Simulation summary

GLLB-SC gives B<sub>2</sub>PAs in No. 160 (+1.2% biaxial strain parallel to (10-10)) an electron effective mass m* of 0.30 m_e.

DFT (r2SCAN) predicts that calcium tungstate in No. 88 (+1% biaxial strain parallel to (100)) has an electron effective mass m* of 3.28 m_e.

DFT (PBEsol) predicts that GaBN<sub>2</sub> in No. 115 has an electron effective mass m* of 0.46 m_e.

mBEEF gives Ag<sub>3</sub>POS<sub>3</sub> in No. 8 an electron effective mass m* of 0.30 m_e.

HLE17 predicts that YbSbO<sub>4</sub> in No. 141 has an electron effective mass m* of 0.45 m_e.

DFT (PBEsol) predicts that Fr<sub>4</sub>NaAg<sub>3</sub>S<sub>4</sub> in No. 12 (at 1 GPa) has an electron effective mass m* of 0.44 m_e.

DFT (r2SCAN) predicts that HgAl<sub>4</sub>As<sub>4</sub>S in No. 160 has an electron effective mass m* of 0.16 m_e.

DFT (r2SCAN) gives Ag<sub>5</sub>FBr<sub>4</sub> in No. 139 an electron effective mass m* of 0.25 m_e.

v2-sregTM gives CsRhSe<sub>2</sub> in No. 166 an electron effective mass m* of 0.33 m_e.

rev-vdW-DF2 predicts that orthorhombic antimony trisulfide (uniaxial strain ∥ [001]: +1.5%, transverse dimensions constant) has an electron effective mass m* of 0.42 m_e.

hybrid DFT (HSE06) gives SnGeSTe in No. 6 (uniaxial [010] strain of +1.5%) (remark: doubtful) an electron effective mass m* of 0.30 m_e.

PBEsol+D3(BJ) predicts that ilmenite-type calcium stannate (-3% biaxial strain parallel to (0001)) has an electron effective mass m* of 0.38 m_e.

DFT (r2SCAN) predicts that InSb<sub>2</sub>Se in No. 2 has an electron effective mass m* of 0.47 m_e.

DFT (r2SCAN) predicts that V<sub>2</sub>WO<sub>8</sub> in No. 35 (+1% biaxial strain parallel to (001)) has an electron effective mass m* of 0.85 m_e.

mTASK predicts that CsCuBr<sub>2</sub> in No. 129 has an electron effective mass m* of 0.46 m_e.

DFT (r2SCAN) predicts that CsRbAu<sub>2</sub>SSe in No. 38 has an electron effective mass m* of 0.31 m_e.

MS0 predicts that Sr10N4SeS3 in P1 (-1% biaxial strain in the (010) plane) has an electron effective mass m* of 0.33 m_e.

DFT (r2SCAN) predicts that ScNbO4 in I41/a has an electron effective mass m* of 1.84 m_e.

DFT-LDA gives Na<sub>2</sub>TaBiO<sub>6</sub> in No. 146 an electron effective mass m* of 0.55 m_e.

DFT (PBEsol) gives Zn<sub>6</sub>SSe<sub>2</sub>Te<sub>3</sub> in No. 25 an electron effective mass m* of 0.10 m_e.

HSE06+D3 predicts that N in C2/c (at 2 GPa) has an electron effective mass m* of 1.49 m_e.

non-SCC DFTB+LJ (tight binding) predicts that molybdenum trisulfide in No. 62 (remark: doubtful) has an electron effective mass m* of 2.16 m_e.

DFT (PBEsol) predicts that higher manganese silicide Mn<sub>4</sub>Si<sub>7</sub> (uniaxial [001] strain of -0.8%) (remark: doubtful) has an electron effective mass m* of 5.09 m_e.

r2SCAN+D3(BJ) predicts that oxygen difluoride in No. 62 (remark: doubtful: the pseudopotential, basis or grid may have caused an error) has an electron effective mass m* of 2.03 m_e.